Calculated properties

- SnInCu (R-3m, #166), (11-20) facet, 6.7 Å thick film: PBEsol surface energy γ 0.74 J/m^2
- SrCaPtAl (R3m), (11-20) surface, 6.5 Å film: PBEsol work function 3.10 eV
- MnNi3 (P63/mmc), Co substituting for Mn, 1 in 6: AM05 (remark: doubtful: it includes the strain energy of another functional's geometry) substitutional energy -0.04 eV
- Mg4K2Cs2SbAs3 (I4mm, #107): PET-MAD-S 1.6 (machine-learned potential) average volume per atom 30.7 Å³/atom